DFT results

* aragonite-type PbCO3: DFT (PBE) formation energy per atom -1.43 eV per atom; vs experiment: formation enthalpy = -699.1 kJ/mol (orthorhombic, 298 K)
* ordered In0.625Al0.375P in No. 160, Vac_In× center (site 3 of 5), 48 atoms per supercell: DFT (PBEsol) average displacement of first-nearest-neighbor atoms away from the defect site -0.358 Å, largest displacement of a host atom 0.405 Å
* TiCrC2 in No. 166, Cr_Ti× center, 28 atoms per supercell: DFT (PBEsol) (remark: doubtful) density of states N(E) averaged over approximately E_F ± 0.4 eV 0.630 states/eV per atom, DOS spin polarization near E_F 6.24 %, net μ_spin per cell 1.341 Bohr magnetons, maximum site-projected spin moment 1.310 Bohr magnetons
* WGeSi in Cm, (010) surface, 4.6 Å film: r2SCAN meta-GGA density of states N(E) averaged over approximately E_F ± 0.2 eV 0.597 states/eV per atom
* CdHgZnTe3 in No. 44: PET-OMat-S (machine-learned potential) formation energy per atom -0.35 eV per atom
* Be3ZnO4 in Amm2, (110) surface, 5.1 Å film: DFT (PBE) electron affinity (EA) 3.18 eV
* W2Mo in Cmmm, (010) surface, 4.8 Å film: DFT (PBE) work function Φ 4.09 eV
* HfSSe, sheet: DFT (PBE) (remark: doubtful) ionisation energy 5.94 eV
* YSc4Al2InN8 in No. 6: DFT (PBEsol) V/N 11.1 Å³/atom
* CsSbP2O8 in No. 147, N_O center (4-fold site), 12.5% N doping: r2SCAN meta-GGA (remark: doubtful) maximum site-projected spin moment 0.604 Bohr magnetons
* AlVC2 in No. 186, (10-10) face, film 5.7 angstroms in thickness: DFT (PBEsol) electron affinity (EA) 4.82 eV
* Lu2Si2O7 in C2/m, (110) surface, 10.6 Å film: DFT (PBE) (remark: doubtful: it includes the strain energy of another functional's geometry) specific surface energy 0.91 J/m^2
* PdPt2Au2Ag in No. 38: EAM (force field) bulk elastic modulus 182 GPa
* Al3AsSb2 in No. 119: DFT-LDA D_calc 4.209 g/cm^3, average nearest-neighbor distance ⟨d_NN⟩ 2.555 Å, Al–neighbour distance averaged over the 4 closest atoms 2.576 Å
* ordered Ge0.5Sn0.5O2 in No. 14, (0 0 1) face, film 10.3 angstroms in thickness: r2SCAN+D3(BJ)-ATM ionisation energy 7.60 eV
* Ge3Si3N8 in R3, In substituting for Ge, 1 in 6: DFT (PBE) (remark: doubtful) net μ_spin per cell 0.995 Bohr magnetons, maximum site-projected spin moment 0.161 Bohr magnetons
* Fe4Se3S, sheet: WC (remark: doubtful) formation energy per atom -0.35 eV per atom
* ordered Rb0.5K0.5H in No. 166: DFT (PBE) V/N 25.1 Å³/atom
* Ga3Al3As5Sb in No. 1, Sb_Al× center (site 2 of 3), 24 atoms per supercell: r2SCAN meta-GGA average displacement of first-nearest-neighbor atoms away from the defect site 0.255 Å, largest displacement of a host atom 0.946 Å
* ZrTaSnSe6, 2D form: DFT (PBE) average nearest-neighbor distance ⟨d_NN⟩ 2.646 Å, thickness t measured between outermost atomic centres 3.258 Å, lattice parameter a 3.717 Å, cell length b 19.98 Å, Se–neighbour distance averaged over the 3 closest atoms 2.700 Å
* ordered NbPSe0.25S0.75 in No. 5: r2SCAN meta-GGA computed energy band gap 0.00 eV
* TiVGeSi3 in C2: DFT (PBE) formation energy per atom -0.42 eV per atom
* Pt4SeS7 in P3m1: PET-OMat-S+D3(BJ) (machine-learned potential) bulk elastic modulus 63 GPa
* α-ThSi2-type SrSi2, (1 1 0) face, film 7.9 angstroms in thickness: PBE+D4 work function Φ 3.33 eV